Computed values

polar orthorhombic (Pca21) HfO2 with Dy on 6.25% of the cation sites and compensating vacancies on 1.56% of the O sites, stress-free, one quasi-random Hf30Dy2O63 cell, uniform polarization reversal with the polar and spacer layers swapping roles by PBEsol (remark: not checked against measurements; another path to the same state is lower) → energy barrier for polarization reversal 92.1 meV per formula unit
wurtzite-type GaN with lanthanum substituted on 8.33% of the cation sites, (0001) film, +2% biaxial strain, Ga44La4N48 SQS cell, homogeneous polarization switching via the h-BN-like structure by r2SCAN+rVV10 (remark: not checked against measurements) → energy barrier for polarization reversal 431.5 meV per formula unit, E_reversed − E_initial (dopants fixed in place) 1.3 meV per formula unit, spontaneous polarization Ps (half the switched charge along c) 118.7 μC cm⁻²
ZrO2:(Gd,F) in the polar Pca2₁ phase, 6.25% cation-site Gd and 3.12% anion-site F, stress-free, single Zr30Gd2O62F2 special quasirandom structure, collective polarization reversal through the Pbcm intermediate with oxygen crossing the cation planes by LDA (remark: not checked against measurements) → energy barrier for polarization reversal 137.2 meV per formula unit, E_reversed − E_initial (dopants fixed in place) 5.5 meV per formula unit, spontaneous polarization Ps (half the switched charge along c) 65.6 μC cm⁻²
polar orthorhombic (Pca21) Hf0.5Zr0.5O2 with Mn on 6.25% of the cation sites and compensating vacancies on 3.12% of the O sites, stress-free, one quasi-random Hf15Zr15Mn2O62 cell, uniform polarization reversal with oxygen crossing the cation planes, through Pbcm by r2SCAN+rVV10 (remark: not checked against measurements) → energy barrier for polarization reversal 138.7 meV per formula unit, E_reversed − E_initial (dopants fixed in place) 1.6 meV per formula unit, spontaneous polarization Ps (half the switched charge along c) 64.2 μC cm⁻²
polar orthorhombic Hf0.5Zr0.5O2 (space group 29) with cation-site Ba at 3.12% and compensating O vacancies on 1.56% of the O sublattice, zero pressure, single Zr16Hf15BaO63 SQS realization, uniform (no nucleation or domain walls) switching through the tetragonal phase by HSE06 on r2SCAN+rVV10 geometries (remark: not checked against measurements) → energy barrier for polarization reversal 58.5 meV per formula unit
AlN (wurtzite), Zn content 12.5% and Zr content 12.5% of cation sites, fully relaxed, one Al36Zn6Zr6N48 SQS, uniform switching through the layered hexagonal (P6_3/mmc) structure by r²SCAN (remark: not checked against measurements) → energy barrier for polarization reversal 179.7 meV per formula unit, E_reversed − E_initial (dopants fixed in place) -7.9 meV per formula unit, spontaneous polarization Ps (half the switched charge along c) 120.6 μC cm⁻²
Al0.67Sc0.33N (wurtzite), Ca content 2.08% and Hf content 2.08% of cation sites, fully relaxed, one Al30Sc16HfCaN48 SQS, lowest unconstrained polarization switching pathway found for 48 f.u. by r²SCAN (remark: not checked against measurements; its saddle is one of uniform reversal) → energy barrier for polarization reversal 79.1 meV per formula unit
polar orthorhombic (Pca21) ZrO2 with Al on 6.25% of the cation sites, compensating vacancies on 1.56% of the O sites and uncompensated vacancies on 3.12% of the O sites, stress-free, one quasi-random Zr30Al2O61 cell, uniform polarization reversal with oxygen crossing the cation planes, through Pbcm by HSE06 on r2SCAN+rVV10 geometries (remark: not checked against measurements) → energy barrier for polarization reversal 166.4 meV per formula unit
vacancy-compensated Al-doped Pca2₁ HfO2 (Al on 12.5% of cation sites, vacancies on 3.12% of O sites) with the dopants filling adjacent cation planes normal to b in turn, free of stress, Hf28Al4O62 per cell, easiest unconstrained route found for 180° polarization switching in 32 formula units by LDA (remark: not checked against measurements) → energy barrier for polarization reversal 22.7 meV per formula unit
polar orthorhombic Hf0.5Zr0.5O2 (space group 29) with cation-site Mg at 3.12% and compensating O vacancies on 1.56% of the O sublattice, Zr16Hf15MgO63 SQS (one configuration), (001) film strained biaxially by 0%, collective polarization reversal with role reversal of polar and spacer layers by PBEsol (remark: not checked against measurements) → energy barrier for polarization reversal 47.6 meV per formula unit, E_reversed − E_initial (dopants fixed in place) 18.0 meV per formula unit, spontaneous polarization Ps (half the switched charge along c) 50.7 μC cm⁻²
ZrO2:(Nb,N) in the polar Pca2₁ phase, 3.12% cation-site Nb and 1.56% anion-site N, zero pressure, single Zr31NbO63N SQS realization, uniform (no nucleation or domain walls) switching through the tetragonal phase by HSE06 on r2SCAN+rVV10 geometries (remark: not checked against measurements) → energy barrier for polarization reversal 37.9 meV per formula unit
polar o-phase HfO2 with Ce replacing 6.25% of the cations plane by plane, in adjacent cation planes normal to its b axis, stress-free Hf30Ce2O64 supercell, uniform ferroelectric switching through the tetragonal phase by LDA (remark: not checked against measurements) → energy barrier for polarization reversal 65.5 meV per formula unit, E_reversed − E_initial (dopants fixed in place) -0.1 meV per formula unit, spontaneous polarization Ps (half the switched charge along c) 54.4 μC cm⁻²
polar orthorhombic (Pca21) ZrO2 with C on 6.25% of the cation sites, stress-free, single Zr30C2O64 special quasirandom structure, collective polarization reversal through the Pbcm intermediate with oxygen crossing the cation planes by r2SCAN+rVV10 (remark: not checked against measurements) → energy barrier for polarization reversal 194.6 meV per formula unit, E_reversed − E_initial (dopants fixed in place) 0.1 meV per formula unit, spontaneous polarization Ps (half the switched charge along c) 71.2 μC cm⁻²
polar orthorhombic (Pca21) ZrO2 with Ca on 3.12% of the cation sites and compensating vacancies on 1.56% of the O sites, (001) film at +1% biaxial strain, one quasi-random Zr31CaO63 cell, uniform polarization reversal with the polar and spacer layers swapping roles by HSE06 on r2SCAN+rVV10 geometries (remark: not checked against measurements) → energy barrier for polarization reversal 32.4 meV per formula unit
wurtzite GaN with Sc on 25% of the cation sites, (0001) film at -1% biaxial strain, one quasi-random Ga36Sc12N48 cell, lowest unconstrained path found for polarization reversal in 48 formula units by r2SCAN+rVV10 (remark: not checked against measurements) → energy barrier for polarization reversal 101.8 meV per formula unit
polar orthorhombic (Pca21) HfO2 with Si on 6.25% of the cation sites, biaxially strained (-1%) (001) film, single Hf30Si2O64 SQS, coherent polarization reversal through the tetragonal structure by PBEsol (remark: not checked against measurements; the tetragonal structure is distorted) → energy barrier for polarization reversal 52.0 meV per formula unit, E_reversed − E_initial (dopants fixed in place) 13.0 meV per formula unit, spontaneous polarization Ps (half the switched charge along c) 47.8 μC cm⁻²